DFT results

According to r²SCAN+rVV10, the (100) surface of SnS [I4/m] (11.1 Å film) has a surface energy of 0.17 J/m^2.

At the DFT (LDA) level, a vanadium dopant on a niobium site in high-temperature tetragonal niobium oxyphosphate (1 in 4) shows a theoretical largest E$_{g}$ near the Fermi energy of 1.640 eV and a theoretical E$_{gap}$ (HOMO-LUMO) of 1.640 eV.

At the DFT (LDA) level, a neutral native niobium interstitial in Ba$_{2}$BiNbO$_{6}$ [R3, #146] (30-atom cell, from the pure elements) (remark: doubtful: it includes the strain energy of another functional's geometry) shows an E$_{form}$ of -0.45 eV.

According to DFT-r2SCAN, a neutral Sc vacancy (12-fold site) in Sc3CoIn2 [P4/mmm] (24-atom cell) (remark: doubtful) has a N(E) within ~0.4 eV of E$_{F}$ of 0.420 states/eV per atom.

According to DFT-r2SCAN, Co$_{2}$Fe$_{11}$Ni$_{2}$Pt [Pmmm, #47] (far pair) (remark: doubtful: the reference from which the result counts may be unsound) has a pair interaction energy (negative = attractive) of 0.177 eV.

Experimentally, undoped Si3N4 (amorphous) has a band gap of 5.0 eV (approximate value). At the HSE03 level, an antimony dopant on a silicon site in beta-silicon nitride [P6$_{3}$/m, #176] (1 in 12) (remark: doubtful: a hybrid seldom loses a moment, so this one has probably kept a false state from its start) shows a theoretical largest E$_{g}$ near the Fermi energy of 2.741 eV, a theoretical E$_{gap}$ (HOMO-LUMO) of 0.000 eV, a total spin magnetic moment of the cell of 0.000 Bohr magnetons and a max. atomic spin moment m$_{s}$ of 0.000 Bohr magnetons.

According to r²SCAN+rVV10, an iron dopant on a niobium site in 2H-niobium diselenide (1 in 8) has a c lattice constant of 12.93 Å and a mean distance between the dopant and its 6 nearest neighbours of 2.492 Å.

According to HSE06+D3(BJ), a neutral palladium vacancy defect in F$_{5}$Pd [C2/c, #15] (36-atom cell) has a N(E) within ~0.4 eV of E$_{F}$ of 0.355 states/eV per atom.

At the DFT-r2SCAN level, a neutral hydrogen interstitial in F$_{6}$NaPtRb [P312, #149] (27-atom cell) shows a maximum change in position of a host atom of 1.181 Å.

According to DFT-PBEsol, a neutral chromium vacancy defect (site 1 of 4) in AlCr$_{8}$HfTa$_{2}$ [P3m1, #156] (36-atom cell, from the pure elements) has an E$_{form}$ of 3.20 eV.

At the PET-OMat-S (machine-learned potential) level, NiTaV$_{4}$ [Cmmm, #65] shows an incompressibility of 181 GPa.

According to HISS, the (110) surface of YbHg [Pm-3m] (15.6 Å film) (remark: doubtful: it includes the strain energy of another functional's geometry) has a surface energy of 0.71 J/m^2.